First-principles data

La2YMg6 in P6/mmm was studied in r2SCAN, where its average volume of lanthanum atoms by Bader partitioning equals 32.4 Å³, its average volume of yttrium atoms by Bader partitioning equals 26.0 Å³ and its average volume of magnesium atoms by Bader partitioning equals 23.8 Å³.

Within r2SCAN, PdV2O6 in C2/c is found to have a main component V_zz of the EFG tensor at V of 2.63 ×10²¹ V/m², a (V_xx − V_yy)/V_zz at the V site of 0.27, a magnitude of the V quadrupole coupling constant of 3.31 MHz and a highest-frequency V NQR line of 0.704 MHz.